We ran DD-PBE0 on a-InGaZnO (In:Ga:Zn = 2:3:1) with one O atom replaced by N (in place of an O atom that was bonded to Ga at 1.81 and 1.87 Å and In at 2.25 Å, Fermi level at the bottom of the conduction band, with 1/2 N2 and 1/2 O2 as references) (remark: a learned potential made the glass; not checked against measurements, and a related check on crystals missed; one site in one model) and found that its E^f (q = +1) is 6.15 eV and its E^f (q = -1) is 2.93 eV.
When gaseous SiCl3(NH2)⁻ (doublet, anion of: aminotrichlorosilane) is calculated with ωB97X-D3(BJ), the Si Hirshfeld charge is 0.17 e, the minimum Hirshfeld atomic charge q(Cl) is -0.35 e, the most positive Hirshfeld charge on a single Cl atom is -0.28 e, the Hirshfeld charge on the NH2 ligand is -0.18 e, the Hirshfeld spin population on the Si atom is 0.57 and the lowest spin population on an individual chlorine atom from Hirshfeld analysis is 0.07.
We ran LDA on NaTaO3 crystallized in a perovskite lattice (pseudomorphic (001) layer, equibiaxial strain +1%, crystal symmetry P21/m, pseudocubic axis convention a ≤ b) (remark: the same calculation in r2SCAN+rVV10 missed its lab check; r2SCAN+rVV10 missed a lab check of how strain shifts anatase's soft mode; the soft mode is very sensitive to the pseudopotentials) and found that its soft-mode frequency (E ∥ a) is 83 cm-1, its ω_soft (E ∥ b) is 65 cm-1, its soft-mode frequency along the c axis is 108 cm-1, its fraction of the a-axis ionic permittivity due to the soft mode is 0.87, its fraction of the b-axis ionic permittivity due to the soft mode is 0.91 and its soft-mode share of the c-axis lattice permittivity is 0.48.
We ran PBEsol + Landauer transport on the (30-34)[1-210] symmetric tilt grain boundary of hcp Re (remark: the same calculation in r2SCAN missed its lab check; may depend on the cell's size) and found that its area-normalized resistance is 1.07 fΩ m², its mean electron reflectivity is 57.9 % and its G/A (Landauer) is 0.5414 ×10¹⁵ S/m².